Simulation summary

Q: What does r2SCAN+rVV10 give for Rb6OCl3 (space group R-3c)?
A: The average net Bader charge per Rb atom is 0.76 e, the average net Bader charge per O atom is -1.49 e and the average net Bader charge per Cl atom is -0.89 e.

Q: What does r2SCAN+rVV10 give for trigonal Br₆NaOsTl (space group #163)?
A: The average net Bader charge per Na atom is 0.87 e, the average net Bader charge per Tl atom is 0.73 e, the average net Bader charge per Os atom is 1.14 e and the average net Bader charge per Br atom is -0.46 e.

Q: What does r²SCAN give for La3Sn2 (space group P4/mbm)?
A: The average net Bader charge per La atom is 1.08 e and the average net Bader charge per Sn atom is -1.62 e.

Q: What does r2SCAN+rVV10 give for monoclinic C₁₄H₁₄N₆O (space group #9)?
A: The average net Bader charge per H atom is 0.09 e.

Task: estimate the r2SCAN+rVV10 result for tetragonal Br₅Cs₂INb (space group #107).
Answer: average net Bader charge per Cs atom 0.85 e, average net Bader charge per Nb atom 1.93 e, average net Bader charge per I atom -0.55 e and average net Bader charge per Br atom -0.62 e

Q: What does r2SCAN+rVV10 give for rhombohedral Ce₂Cl₂Si (space group #166)?
A: The average net Bader charge per Ce atom is 1.67 e, the average net Bader charge per Si atom is -1.81 e and the average net Bader charge per Cl atom is -0.77 e.

Task: estimate the r2SCAN+U result for KNiCoF6 (space group C2).
Answer: average net Bader charge per K atom 0.92 e, average net Bader charge per Ni atom 1.49 e, average net Bader charge per Co atom 1.98 e and average net Bader charge per F atom -0.73 e

Q: What does r²SCAN give for triclinic Al₂₄La₄Pd₉ (space group #2)?
A: The average net Bader charge per Pd atom is -3.47 e and the average net Bader charge per Al atom is 1.18 e.